DFT results

PBE+U run on Eu3Ir4Pb4 (I-43m, #217) finished: volume per atom = 26.1 Å^3/atom